Computed values

Compound	Case	Functional	Remark	Energy relative to the wurtzite film [meV per formula unit]
layered hexagonal Al0.75Sc0.25N alloyed with Y (16.7% of the cation sublattice), flat layers imposed	clamped to the wurtzite phase's (0001) plane at -2% biaxial strain, one quasi-random Al28Sc12Y8N48 cell	PBEsol	not checked against measurements	303.8
layered hexagonal AlN alloyed with Y (16.7% of the cation sublattice), flat layers imposed	clamped to the wurtzite phase's (0001) plane at 0% biaxial strain, one quasi-random Al40Y8N48 cell	PBEsol	not checked against measurements	355.3
layered hexagonal Al0.75Sc0.25N alloyed with Ga (16.7% of the cation sublattice), flat layers imposed	clamped to the wurtzite phase's (0001) plane at -3% biaxial strain, one quasi-random Al28Sc12Ga8N48 cell	r2SCAN	not checked against measurements	569.0
layered hexagonal AlN alloyed with La (8.33% of the cation sublattice), flat layers imposed	clamped to the wurtzite phase's (0001) plane at -2% biaxial strain, one quasi-random Al44La4N48 cell	LDA	not checked against measurements	542.3
layered hexagonal AlN alloyed with Lu (16.7% of the cation sublattice), flat layers imposed	clamped to the wurtzite phase's (0001) plane at +3% biaxial strain, one quasi-random Al40Lu8N48 cell	r2SCAN+rVV10	not checked against measurements	192.1
layered hexagonal (held flat) GaN with Sc on 50% of the cation sites	clamped to the wurtzite phase's (0001) plane at +3% biaxial strain, one quasi-random Ga24Sc24N48 cell	PBEsol	not checked against measurements	49.2
layered hexagonal AlN alloyed with Sc (16.7% of the cation sublattice), flat layers imposed	clamped to the wurtzite phase's (0001) plane at +2% biaxial strain, one quasi-random Al40Sc8N48 cell	HSE06 on r2SCAN+rVV10 geometries	not checked against measurements	193.2
layered hexagonal ZnO alloyed with Mg (16.7% of the cation sublattice), flat layers imposed	clamped to the wurtzite phase's (0001) plane at -1% biaxial strain, one quasi-random Zn40Mg8O48 cell	LDA	not checked against measurements	296.2
layered hexagonal AlN co-doped with 8.33 cat% Mg and 8.33 cat% Ti, held flat	clamped to the wurtzite phase's (0001) plane at 0% biaxial strain, one quasi-random Al40Mg4Ti4N48 cell	PBEsol	not checked against measurements	283.0
layered hexagonal Al0.75Sc0.25N alloyed with B (8.33% of the cation sublattice), flat layers imposed	clamped to the wurtzite phase's (0001) plane at -3% biaxial strain, one quasi-random Al32Sc12B4N48 cell	PBEsol	not checked against measurements	314.6
layered hexagonal AlN alloyed with Sc (50% of the cation sublattice), flat layers imposed	clamped to the wurtzite phase's (0001) plane at -2% biaxial strain, one quasi-random Al24Sc24N48 cell	HSE06 on r2SCAN+rVV10 geometries	not checked against measurements	181.7
layered hexagonal GaN alloyed with Sc (8.33% of the cation sublattice), flat layers imposed	clamped to the wurtzite phase's (0001) plane at 0% biaxial strain, one quasi-random Ga44Sc4N48 cell	HSE06 on r2SCAN+rVV10 geometries	not checked against measurements	515.0
layered hexagonal GaN alloyed with Y (16.7% of the cation sublattice), flat layers imposed	clamped to the wurtzite phase's (0001) plane at +2% biaxial strain, one quasi-random Ga40Y8N48 cell	PBEsol	not checked against measurements	336.3
layered hexagonal (held flat) Al0.67Sc0.33N with B on 8.33% of the cation sites	clamped to the wurtzite phase's (0001) plane at +1% biaxial strain, one quasi-random Al28Sc16B4N48 cell	PBEsol	not checked against measurements	131.5
layered hexagonal AlN co-doped with 8.33 cat% Zn and 8.33 cat% Si, held flat	clamped to the wurtzite phase's (0001) plane at 0% biaxial strain, one quasi-random Al40Zn4Si4N48 cell	LDA	not checked against measurements	424.8
layered hexagonal ZnO alloyed with Mg (50% of the cation sublattice), flat layers imposed	clamped to the wurtzite phase's (0001) plane at -3% biaxial strain, one quasi-random Zn24Mg24O48 cell	r2SCAN+rVV10	not checked against measurements	372.0